Calculated properties

| formula | space group | system | theory | remark | result |
|---|---|---|---|---|---|
| In₃Pd₅ | Pbam, #55 | geometry optimized at the r²SCAN level, axis convention c < a < b | DFT-PBEsol | - | ballistic-limit conductance per cross-sectional area, current crossing the (001) plane 0.498 ×10¹⁵ S/m²; ballistic-limit conductance per cross-sectional area, current crossing the (100) plane 0.450 ×10¹⁵ S/m²; ballistic-limit conductance per cross-sectional area, current crossing the (010) plane 0.447 ×10¹⁵ S/m²; ballistic-limit conductance per cross-sectional area, current crossing the (110) plane 0.435 ×10¹⁵ S/m²; ballistic-limit conductance per cross-sectional area, current crossing the (101) plane 0.475 ×10¹⁵ S/m²; ballistic-limit conductance per cross-sectional area, current crossing the (011) plane 0.494 ×10¹⁵ S/m² |
| Si-terminated B20 CoSi(201) with a flat, clean surface | - | terminated with the top layer 0.37 Å above the next ((Si)) layer, (1×1) surface cell | LAK + Boltzmann transport | the same calculation in r2SCAN missed its lab check on pure metals; leaves out conduction by topological surface states; a lower electronic state was found but not used | non-specularity 1 − p of electron scattering (0 if specular) 0.284; ⟨Δρ·d⟩ per surface, average over current directions, thick film 67.10 μΩ cm nm; resistivity increase due to surface scattering times film thickness, per surface, for thick films carrying current along [010] 40.24 μΩ cm nm; resistivity increase due to surface scattering times film thickness, per surface, for thick films carrying current along [10-2] 94.11 μΩ cm nm; diffuse scattering fraction 1 - p before relaxation (0 for specular scattering) 0.273; Δρ·d per surface, thick-film limit, p = 0 236.25 μΩ cm nm |
| F⁻ + SiF₂(OSiH₃)⁺ ion-pair channel of gas-phase SiF₃(OSiH₃) under electron impact | - | - | r²SCAN-D4//ωB97X-D3(BJ) | not checked against measurements | thermodynamic threshold energy at 0 K 11.61 eV |
| Ti(N(CH3)2)4 adsorbed on Si/Ti-terminated C54-TiSi2(131) (axes a < b < c) | - | - | optB88-vdW//rev-vdW-DF2 | the same calculation in rev-vdW-DF2 missed its lab check; some starts fell apart, so it may be short-lived | adsorption energy (negative values indicate binding) -2.90 eV; formation energy relative to Ti(s), CH₄(g), NH₃(g) and H₂(g) 2.56 eV |
| H-decorated Σ7 (21-30)[0001] STGB of HCP Ru | - | interstitial solute, 3.28×10¹⁴ atoms/cm² | DFT (r2SCAN) | - | minimum H-Ru distance 1.89 Å; QTAIM (Bader) atomic charge of the H solute -0.22 e; normal expansion relative to the clean grain boundary 0.06 Å |
| reaction Cu(iPr-amd)* + H* → Cu* + HiPr-amd* on Cu(111) | - | HiPr-amd: N,N'-diisopropylacetamidine, iPr-amd: N,N'-diisopropylacetamidinate | r²SCAN+rVV10//rev-vdW-DF2 | the same calculation in rev-vdW-DF2 missed its lab check; the saddle is only one stage's, and another may be higher; DFT didn't follow the whole path | reaction barrier referenced to the separately adsorbed reactants 0.88 eV |
| amorphous Al₂O₃ surface at a coverage of 7.2 OH per nm² | - | Br atom (bonded to Al of the surface) of reacted SiBr4 (split into Br3HOSi (with OH from the slab, with no bond to the surface) and Br (on Al)), surface concentration Γ = 0.90 nm⁻² | r²SCAN ΔSCF on r²SCAN+rVV10 geometries | its lab check passed, but had no case like this; one small patch, and a learned potential made the glass; the surface is metastable, as it has a lower form; other products may be lower | Br 3d5/2 core ionization energy (relative to the vacuum level of the surface with no adsorbate, calibrated using one experimental peak) 73.91 eV |
| SiH₄ on fluorinated monoclinic HfO₂(001) with F_br at 7.6 nm⁻² | - | molecular adsorption, coverage 0.95 nm⁻² | r²SCAN+rVV10 | one of several forms of this termination; the surface is metastable, as it has a lower form | adsorption-induced deformation energy of the surface 0.05 eV; molecular deformation energy on adsorption 0.02 eV; interaction energy of the deformed adsorbate and surface -0.52 eV; nonlocal dispersion contribution to the adsorption energy -0.19 eV; adsorption ΔZPE 0.06 eV; highest-frequency harmonic mode of the adsorbate 2286 cm-1 |
| reaction Si(CF₃)F₂(g) + e⁻ → Si(CF₃)F⁻(g) + F(g) | - | - | CCSD(T)//ωB97X-D3(BJ) | not checked against measurements | thermodynamic threshold energy at 0 K 3.61 eV |
| baddeleyite (zirconium(IV) oxide) | - | tin-on-zirconium substitution (SnZr), charge +1, spin 1/2, about C1 symmetry, nucleus: Zr with 7 O at 2.05 to 2.27 Å, 2.27 Å from the atom with the most spin | r²SCAN on HSE06 geometries | the isotropic part is numerically unsure by about 3 MHz; the isotropic part lacks core polarization; in a test radical the isotropic part was over 25% off the all-electron value | isotropic hyperfine parameter a for zirconium-91 7.60 MHz |
| gas-phase reaction CF3CHO → CF3 + HCO | - | - | a collision-limit estimate on r²SCAN-D4//PBE0-D3(BJ) with Lindemann falloff | not checked against measurements | upper bound on the rate constant as log10(k/s⁻¹), 300 °C, 100 Pa N₂ -11.5 |
| the reaction CHCHO* → HCO* + CH* on Co(0001) | - | - | r²SCAN+rVV10//rev-vdW-DF2 | the same calculation in rev-vdW-DF2 missed its lab check | intrinsic activation energy of the surface step, from the adsorbed reactant 1.06 eV |
| Si3N4 on Si(001) | - | Si atom (bonded to 4 Si at 2.32 to 2.37 Å; 3.2 Å from the defect's centre; 7.9 Å into the Si from the interface) at interstitial H (charge +1; 8.3 Å into the Si from the interface) in a stack | hybrid DFT (HSE06) | one small model of the interface | ground-state IAO charge of Si -0.01 e |
| gas-phase dissociative electron attachment e⁻ + AlCl2(OiPr) → AlCl2 + OiPr⁻ | - | - | B2GP-PLYP-D3(BJ)//ωB97X-D3(BJ) | not checked against measurements | thermodynamic threshold energy at 0 K 3.16 eV |
| amorphous Si2N2O | - | reaction Si-N + NH3 → Si-NH2 + H-N of one molecule with one Si-N bond, at one 1.75 Å bond picked as typical, with the attacked Si bonded to 4 N, and the leaving N to 3 Si at angles of 90° and 151° to the bond, with the molecule beside it, before it reacts | r²SCAN+rVV10 | a learned potential made the glass; other bonds change too | internuclear distance r between the attacked silicon and the leaving nitrogen 1.76 Å; distance between the attacked Si and the N of the molecule 3.90 Å; interatomic distance between the reacting molecule's N and the migrating H 1.01 Å; distance between the leaving-group nitrogen and the transferring hydrogen 3.70 Å |
| gaseous FeCl | - | name: iron monochloride | r²SCAN-D4//ωB97X-D3(BJ) | not checked against measurements; a ground state's spin is unsure | vertical IE 8.14 eV; AIE 7.98 eV; vertical electron affinity EA_v 1.65 eV; AEA 1.67 eV |
| RhCl adsorbed on Rh(111) precovered with 6.0 O per nm² | - | 1.01 nm² cell | rev-vdW-DF2 | - | q_ads (Bader) 0.09 e; work-function difference between the surface with and without the adsorbate -0.33 eV; harmonic ν_max of the adsorbate 287 cm-1 |
| GaN (gallium mononitride) | - | defect pair of a gallium vacancy and a scandium-on-gallium substitution (VGa–ScGa), total magnetic moment 2 μB for q = +1 and 3 μB for q = 0 | HISS | may be a broken-symmetry spin state; the spin is unsure; the pair isn't bound at some charges; this method missed its lab check | (+/0) defect level above the top of the valence band 1.09 eV; (+/0) defect level below the bottom of the conduction band 2.96 eV |
| SiH3 adsorbed on Mo(111) | - | - | rev-vdW-DF2 | this method missed its lab check | ΔEf [SiH₄(g)/H₂(g) reference] -2.60 eV |
| clean W(110) surface | - | reaction HfCp(NMe2)3 → C11H22HfN3* + H* (by C-H scission; HfCp(NMe2)3 = (cyclopentadienyl)tris(dimethylamido)hafnium) at a full inhibitor layer of benzotriazole (bound by benzotriazole → C6H5N3*; 2.0 per nm²), 10 Pa gas pressure, 1.48 nm² cell | transition-state theory on r²SCAN+rVV10 | not checked against measurements; a product has no bond to the surface, and might desorb; an unconfirmed saddle; assumes that the H is carried off; with estimated vibrations | log10 of net reaction events per site per second at 150 °C, disregarding competing reactions -4.9; log10 of net reaction events per site per second at 250 °C, disregarding competing reactions -5.4; log10 of net reaction events per site per second at 350 °C, disregarding competing reactions -5.6 |
| the gas-phase dissociative electron attachment e⁻ + AsF2 → AsF⁻ + F | - | - | CCSD(T)//ωB97X-D3(BJ) | not checked against measurements | thermodynamic threshold energy at 0 K 3.56 eV |
| alpha-quartz silicon(IV) oxide | - | defect pair of a hydrogen interstitial defect and a carbon-on-silicon substitution (Hᵢ–C_Si), net charge -1 e | DFT (r2SCAN) | - | O Bader charge averaged over 3 atoms located 1.7 Å from the center of the defect -1.41 e; Q_O (Bader, single atom at r = 2.2 Å from the defect centre) -1.54 e; Q_Si (Bader, single atom at r = 2.8 Å from the defect centre) 3.22 e; Si Bader charge averaged over 2 atoms located 3.0 Å from the center of the defect 3.23 e; Q_Si (Bader, single atom at r = 3.1 Å from the defect centre) 3.19 e; O Bader charge averaged over 2 atoms located 3.3 Å from the center of the defect -1.62 e |
| S on the Ni sublattice at the Σ7 (321)[-111] symmetric tilt GB of CsCl-ordered NiAl | - | solute concentration at the boundary of 1 atom/0.92 nm² | DFT-PBEsol | not checked against measurements | Δ(2γ_int) per solute atom in the Rice-Wang model, solute at its most stable site on either fracture surface (negative = embrittling) -2.05 eV |
| isolated Kr⁰–Bi⁰ atom pair | - | lowest-lying state found, central collision (b = 0), energy in the centre-of-mass frame | scalar-relativistic CCSD(T) | not checked against measurements; lacks spin-orbit coupling, which matters here | distance of closest approach at 1 eV 2.833 Å; distance of closest approach at 3 eV 2.360 Å; distance of closest approach at 10 eV 1.933 Å; distance of closest approach at 30 eV 1.605 Å; distance of closest approach at 100 eV 1.264 Å |